First-principles data

* amorphous GaZnO_x (Ga/Zn = 1/5), Zn atom (with a share of the trapped electrons; neighbours O at 1.97, 1.98 and 2.12 Å; nearest metal Zn at 2.49 Å; 1.86 Å from the defect) at an O vacancy (charge 0; the missing O was bonded to 1 Ga and 3 Zn; nearest metals Zn at 1.4 Å, Zn at 1.8 Å, Zn at 1.9 Å, Ga at 3.0 Å and Zn at 3.4 Å): HSE06 ΔSCF on r2SCAN geometries (remark: not checked against measurements; a learned potential made the glass; includes a lasting rearrangement of the glass) Zn 2p BE shift vs. mean Zn BE of the defect-free film -0.23 eV